{"compound": "gas-phase protolysis Rh(acac)(cod) + N2H4 → Rh(NH2NH)(cod) + Hacac", "system": "Hacac: acetylacetone (enol), acac: acetylacetonate, cod: 1,5-cyclooctadiene", "method": "ωB97M-V//ωB97X-D3(BJ)", "Eckart tunneling correction factor for the highest transition state at 100 °C": 1, "Eckart tunneling correction factor for the highest transition state at 200 °C": 1, "Eckart tunneling correction factor for the highest transition state at 300 °C": 1, "Eckart tunneling correction factor for the highest transition state at 400 °C": 1}
{"compound": "gas-phase reaction WCl5 + SiH(OSiH3)3 → WHCl4 + SiCl(OSiH3)3", "system": "second reactant: a molecular model of a hydride; surface modeled: silica", "method": "ωB97M-V//ωB97X-D3(BJ)", "Eckart tunneling correction factor for the highest transition state at 100 °C": 1, "Eckart tunneling correction factor for the highest transition state at 200 °C": 1, "Eckart tunneling correction factor for the highest transition state at 300 °C": 1, "Eckart tunneling correction factor for the highest transition state at 400 °C": 1}
{"compound": "the gas-phase ligand exchange Ru(acac)2(CO)2 + Si2H6 → RuH(acac)(CO)2 + CH3C(O)CHC(CH3)OSiH2SiH3", "system": "acac: acetylacetonate", "method": "ωB97M-V//ωB97X-D3(BJ)", "Eckart tunneling correction factor for the highest transition state at 100 °C": 1, "Eckart tunneling correction factor for the highest transition state at 200 °C": 1, "Eckart tunneling correction factor for the highest transition state at 300 °C": 1, "Eckart tunneling correction factor for the highest transition state at 400 °C": 1}
{"compound": "gas-phase reaction Ti(N(CH3)2)4 + Si(NH2)4 → Ti(NHSi(NH2)3)(N(CH3)2)3 + HN(CH3)2", "system": "second reactant: a molecular model of an amino group; surface modeled: silicon nitride", "method": "ωB97M-V//ωB97X-D3(BJ)", "remark": "another of the model's groups binds in the highest saddle, which may lie too low", "Eckart tunneling correction factor for the highest transition state at 100 °C": 2.9, "Eckart tunneling correction factor for the highest transition state at 200 °C": 1.9, "Eckart tunneling correction factor for the highest transition state at 300 °C": 1.6, "Eckart tunneling correction factor for the highest transition state at 400 °C": 1.4}
{"compound": "gas-phase reaction HfCl4 + cyclo[OSiH2OSiH2OSiH2OSiH2] → Hf(OSiH2OSiH2OSiH2OSiH2Cl)Cl3", "system": "second reactant: a molecular model of a siloxane ring of four Si; surface modeled: silica", "method": "ωB97M-V//ωB97X-D3(BJ)", "remark": "another of the model's groups binds in the highest saddle, which may lie too low", "Eckart tunneling correction factor for the highest transition state at 100 °C": 1, "Eckart tunneling correction factor for the highest transition state at 200 °C": 1, "Eckart tunneling correction factor for the highest transition state at 300 °C": 1, "Eckart tunneling correction factor for the highest transition state at 400 °C": 1}
{"compound": "gas-phase abstraction pathway from GeCl4 + SiCl3 to GeCl3 + SiCl4", "method": "ωB97M-V//ωB97X-D3(BJ)", "Eckart tunneling correction factor for the highest transition state at 100 °C": 1.1, "Eckart tunneling correction factor for the highest transition state at 200 °C": 1.1, "Eckart tunneling correction factor for the highest transition state at 300 °C": 1, "Eckart tunneling correction factor for the highest transition state at 400 °C": 1}
{"compound": "the gas-phase protolysis WCl6 + N2H4 → W(NH2NH)Cl5 + HCl", "method": "ωB97M-V//ωB97X-D3(BJ)", "Eckart tunneling correction factor for the highest transition state at 100 °C": 1.2, "Eckart tunneling correction factor for the highest transition state at 200 °C": 1.1, "Eckart tunneling correction factor for the highest transition state at 300 °C": 1.1, "Eckart tunneling correction factor for the highest transition state at 400 °C": 1.1}
{"compound": "the gas-phase reaction SiCl3(CH2CH2CH3) + B(OH)(OSiH3)2 → SiCl2(CH2CH2CH3)(OB(OSiH3)2) + HCl", "system": "second reactant: a molecular model of boron's hydroxyl; surface modeled: silica", "method": "ωB97M-V//ωB97X-D3(BJ)", "Eckart tunneling correction factor for the highest transition state at 100 °C": 1, "Eckart tunneling correction factor for the highest transition state at 200 °C": 1, "Eckart tunneling correction factor for the highest transition state at 300 °C": 1, "Eckart tunneling correction factor for the highest transition state at 400 °C": 1}
{"compound": "gas-phase reaction of Ni(PF3)3 with HI giving the oxidative-addition product NiHI(PF3)3", "method": "ωB97M-V//ωB97X-D3(BJ)", "Eckart tunneling correction factor for the highest transition state at 100 °C": 1, "Eckart tunneling correction factor for the highest transition state at 200 °C": 1, "Eckart tunneling correction factor for the highest transition state at 300 °C": 1, "Eckart tunneling correction factor for the highest transition state at 400 °C": 1}
{"compound": "O-transfer channel of the gas-phase VOCl3 + CO reaction leading to VCl3 + CO2", "method": "ωB97M-V//ωB97X-D3(BJ)", "remark": "spin-contaminated", "Eckart tunneling coefficient of the highest-lying TS along the singlet reaction path at 100 °C": 1.7, "Eckart tunneling coefficient of the highest-lying TS along the singlet reaction path at 200 °C": 1.4, "Eckart tunneling coefficient of the highest-lying TS along the singlet reaction path at 300 °C": 1.2, "Eckart tunneling coefficient of the highest-lying TS along the singlet reaction path at 400 °C": 1.2}
{"compound": "gas-phase reaction HN(CH3)2 + Si(OH)(OSiH3)3 → H2O + Si(OSiH3)3(N(CH3)2)", "system": "second reactant: a molecular model of a lone silanol; surface modeled: silica", "method": "ωB97M-V//ωB97X-D3(BJ)", "Eckart tunneling correction factor for the highest transition state at 100 °C": 1, "Eckart tunneling correction factor for the highest transition state at 200 °C": 1, "Eckart tunneling correction factor for the highest transition state at 300 °C": 1, "Eckart tunneling correction factor for the highest transition state at 400 °C": 1}
{"compound": "gas-phase reaction of Ru(CO)3 with H2 giving the oxidative-addition product RuH2(CO)3", "method": "ωB97M-V//ωB97X-D3(BJ)", "Eckart tunneling correction factor for the highest transition state at 100 °C": 1, "Eckart tunneling correction factor for the highest transition state at 200 °C": 1, "Eckart tunneling correction factor for the highest transition state at 300 °C": 1, "Eckart tunneling correction factor for the highest transition state at 400 °C": 1}
{"compound": "gas-phase abstraction pathway from SiH(CH3)3 + OH to SiH(CH2)(CH3)2 + H2O", "method": "ωB97M-V//ωB97X-D3(BJ)", "Eckart tunneling correction factor for the highest transition state at 100 °C": 1.2, "Eckart tunneling correction factor for the highest transition state at 200 °C": 1.1, "Eckart tunneling correction factor for the highest transition state at 300 °C": 1.1, "Eckart tunneling correction factor for the highest transition state at 400 °C": 1.1}
{"compound": "gas-phase abstraction Ru(C6H6)(chd) + OH → Ru(cyclo[CH2CHCHCHCHCH])(C6H6) + H2O", "system": "chd: 1,3-cyclohexadiene", "method": "ωB97M-V//ωB97X-D3(BJ)", "Eckart tunneling correction factor for the highest transition state at 100 °C": 1, "Eckart tunneling correction factor for the highest transition state at 200 °C": 1, "Eckart tunneling correction factor for the highest transition state at 300 °C": 1, "Eckart tunneling correction factor for the highest transition state at 400 °C": 1}
{"compound": "gas-phase formation of TaH(CH3)2Cl2 and AlH2(CH3) from Ta(CH3)3Cl2 and AlH3 via ligand exchange", "method": "ωB97M-V//ωB97X-D3(BJ)", "Eckart tunneling correction factor for the highest transition state at 100 °C": 1, "Eckart tunneling correction factor for the highest transition state at 200 °C": 1, "Eckart tunneling correction factor for the highest transition state at 300 °C": 1, "Eckart tunneling correction factor for the highest transition state at 400 °C": 1}
{"compound": "gas-phase reaction Al(CH3)3 + CH3OH → Al(CH3O)(CH3)2 + CH4", "method": "ωB97M-V//ωB97X-D3(BJ)", "Eckart tunneling correction factor for the highest transition state at 100 °C": 1, "Eckart tunneling correction factor for the highest transition state at 200 °C": 1, "Eckart tunneling correction factor for the highest transition state at 300 °C": 1, "Eckart tunneling correction factor for the highest transition state at 400 °C": 1}